DFT results

Sr$_{5}$MgO$_{6}$ in C2/m, no. 12 | PBEsol | formation energy per atom -2.7 eV atom⁻¹
In$_{4}$PN$_{2}$Sb in P$\bar{4}$m2, no. 115 | LDA (remark: without LO-TO splitting) | ω$_{max}$(Γ) 459 1/cm
Ca$_{2}$Pt$_{3}$Cu in R$\bar{3}$m, no. 166 | PBEsol | calculated energy band gap 0.0 eV
Ti$_{4}$MoAl$_{3}$ in I4/mmm, no. 139 | SCAN | mean density of states in a window of roughly ±0.2 eV centred on E$_{F}$ 0.813 states/eV per atom
Pt$_{3}$C in R$\bar{3}$c, no. 167 | MACE-MPA-0 (machine-learned potential) | volume per atom 14 Å3/atom
NiPtB2 in Pmn2_1, orthorhombic | HSE06 | mean density of states in a window of roughly ±0.2 eV centred on E$_{F}$ 0.239 states/eV per atom
Lu$_{2}$ScInGaN$_{5}$ in Imm2, no. 44 | r2SCAN-L (remark: doubtful: it includes the strain energy of another functional's geometry) | ΔH$_{mix}$ relative to Sc$_{3}$InGaN$_{5}$ (Imm2) and Lu$_{3}$InGaN$_{5}$ (Imm2) 8.127 meV per atom
Cs$_{2}$CaCd$_{2}$S$_{4}$ in C2/m, no. 12 | PBEsol | m$_{h}$* (harmonic average over directions) 0.767 m_e | Voigt–Reuss–Hill shear modulus 16.48 GPa | isotropic Young's modulus in the Voigt–Reuss–Hill (VRH) scheme 41.66 GPa | Voigt-Reuss-Hill Poisson ratio ν$_{VRH}$ 0.264 | v$_{L}$ (polycrystal) 3.440 km/s
RbCdYF$_{6}$ in P312, no. 149 | TM (remark: doubtful: it includes the strain energy of another functional's geometry) | formation energy per atom -3.2 eV atom⁻¹
Ti$_{2}$VMoSi$_{4}$ in Pmm2, no. 25 | HSE06 | calculated energy band gap 0.0 eV
CaNa2SiSTe3 in Cm | HSE06 | conduction-band effective mass 0.48 m_e
Ba$_{2}$AlAsO$_{6}$ in Fm$\bar{3}$m, no. 225 | LDA (VWN) | conduction-band effective mass 0.16 m_e
Y2BiO2 in I4/mmm, +4.5% uniaxial strain along [100], other dimensions held | AM05 | mean density of states in a window of roughly ±0.2 eV centred on E$_{F}$ 0.131 states/eV per atom
AgGeSeS$_{2}$ in C2/m, no. 12, -1.5% (001) biaxial strain | v2-sregTM | mean density of states in a window of roughly ±0.2 eV centred on E$_{F}$ 0.583 states/eV per atom
CdHg$_{6}$Se$_{7}$ in R3m, no. 160 | PBEsol (remark: without LO-TO splitting) | ω$_{max}$(Γ) 183 1/cm
InB$_{4}$PAs$_{4}$ in I$\bar{4}$, no. 82 | PET-OMAD-S (machine-learned potential) | elastic-constant Debye temperature T$_{D}$ 519.3 K